{"compound": "Ca4PbTe5", "space_group": "I4/mmm", "method": "HSE06", "formation energy [eV per atom]": -1.57}
{"compound": "SrCa2Cu2", "space_group": "P4/mbm", "system": "Hf substituting for Sr, 1/6 substitution", "method": "r2SCAN+SOC", "remark": "doubtful: it includes the strain energy of another functional's geometry", "substitution energy [eV]": 0.80}
{"compound": "Rb2LiAs", "space_group": "Cmcm", "system": "(010) surface, 16.4 Å film", "method": "HSE06", "calculated band gap [eV]": 0.34}
{"compound": "PtSiS", "system": "(100) film, about 9 Å thick, with O for the outermost S", "method": "HSE06", "ionization energy [eV]": 5.59}
{"compound": "YInSe3", "space_group": "P3m1", "system": "neutral H in an interstitial position, 35-atom supercell, elemental reference states", "method": "HSE06+D3(BJ)", "remark": "doubtful: it includes the strain energy of another functional's geometry", "formation energy [eV]": 1.14}
{"compound": "ordered CaAl0.5Ga0.5AsO", "space_group": "Cm", "method": "HISS", "hole mass (harmonic mean over directions) [m_e]": 0.281}
{"compound": "Sc3PtGa2Al3", "space_group": "P-62m", "method": "v2-sregTM", "calculated band gap [eV]": 0.00}
{"compound": "SrPdSb", "space_group": "I41md", "system": "(100) surface, 6.7 Å film", "method": "HSE06", "remark": "doubtful: it includes the strain energy of another functional's geometry", "surface energy [J/m²]": 0.94}
{"compound": "Co2Ag2CuRu", "space_group": "C2/m", "method": "MACE-MPA-0 (machine-learned potential)", "highest zone-centre vibration of the computed cell [cm⁻¹]": 225.9}
{"compound": "Cs2FeNiC6N6", "space_group": "Fm-3m", "system": "neutral Cs vacancy, 32-atom supercell, elemental reference states", "method": "r2SCAN", "formation energy [eV]": 4.49}
{"compound": "Mn2As", "space_group": "F-43m", "lab value": "Mn2As (P4/nmm): ordered moment = 3.7 μB (for Mn, site I, neutron diffraction)", "method": "LDA", "remark": "doubtful", "density of states within about 0.2 eV of the Fermi level [states/eV per atom]": 0.665, "mean Fermi velocity [10⁵ m/s]": 2.641, "spin polarisation near the Fermi level [%]": 75.30, "largest spin moment on one atom [μB]": 1.604}
{"compound": "Co7Pd4Ni3", "space_group": "P3m1", "system": "Zn substituting for Co (site 1 of 7), 14.3% Zn-doped", "method": "HSE06", "density of states within about 0.4 eV of the Fermi level [states/eV per atom]": 0.313, "spin polarisation near the Fermi level [%]": -22.93, "net spin moment of the cell [μB]": 16.21, "largest spin moment on one atom [μB]": 2.340}
{"compound": "ordered NbMoS1.5Se2.5", "space_group": "P3m1", "system": "Te substituting for Se (site 2 of 5), 1/15 substitution", "method": "r2SCAN+rVV10", "lattice constant a [Å]": 3.347, "lattice constant c [Å]": 25.56, "mean distance from the doped site to its 3 nearest neighbours [Å]": 2.719, "change in volume per atom [%]": 0.997}
{"compound": "HfCoNiGa", "space_group": "F-43m", "system": "Al substituting for Ga, 1/8 substitution", "method": "PET-OMat-S (machine-learned potential)", "substitution energy [eV]": -0.37}
{"compound": "Ba3Pd2Ag7", "space_group": "C2/m", "method": "TM", "density of states within about 0.4 eV of the Fermi level [states/eV per atom]": 0.464}
{"compound": "ScNi2Zn(110) surface", "space_group": "P4/mmm", "system": "t_film = 4.4 Å", "method": "LDA", "work function [eV]": 4.12}